Simulation summary

1. ilmenite-type sodium bismuthate, donors: 10, acceptors: 10, bias: 0.3: r2SCAN with spin-orbit coupling computed smallest vertical gap relative to the band gap E_g 0.13 eV, m*_DOS,e (n side) 0.43 mₑ